Computed values

* CoNiB (#46): r2SCAN (remark: doubtful: it includes the strain energy of another functional's geometry) heat of formation -0.18 eV/atom
* K2PtC2 (#164), +2% uniaxial strain parallel to [11-20]: r2SCAN mean strain normal to the load axis -0.523 %
* NiFe (#221): EAM (force field) relative total energy (C2/m phase taken as zero) -6.85 meV per atom
* CdZnSnO4 (Imma), -3% uniaxial strain along [100]: PBEsol strain energy E_s 4.466 meV per atom, stress along the uniaxial loading direction (positive for tension) -3.566 GPa
* Cd2ZnTe3 (#8): BLYP+D3 hole eff. mass (directional harmonic avg.) 0.147 m₀
* GeSiN2O (P21): PBE cell length a 5.410 Å, cell length b 5.029 Å, c-axis length 5.429 Å, mass density 3.641 g cm⁻³, mean NN distance 1.707 Å, lattice angle β of the conventional cell 116.7 °
* TiBiRu2O6 (#146): vdW-DF-C09 electronic density of states near the Fermi level (within about 0.2 eV) 0.555 states/eV per atom, spin polarization near E_F -60.26 %, largest atomic spin magnetic moment 0.474 Bohr magnetons
* TiCu (#187), pressurized to 5 GPa: PBE calculated E_g 0.00 eV